Computed values

ωB97X-D3(BJ) run on gaseous BMe2(OSiH3)⁺, doublet, cation of: dimethyl(siloxy)borane finished: distance from the B centre to the nearest ligand C atom = 1.635 Å, center-to-ligand d_max(B–C) = 1.687 Å, B–O distance = 1.273 Å, C–B–C angle = 107 °, narrowest C–B–O angle = 124 °, ∠(C–B–O)_max = 130 °
ωB97X-D3(BJ) run on gaseous BMe2(NH3)⁻, singlet, in loosely held pieces, anion of: amminedimethylboron (remark: the ion is at best metastable) finished: shortest B–C distance = 1.607 Å, B–N distance = 3.591 Å